DFT-LDA gives SnMgO<sub>2</sub> in P4mm, tetragonal (in the CdSnO<sub>2</sub> lattice) a calculated band-gap energy of 1.10 eV.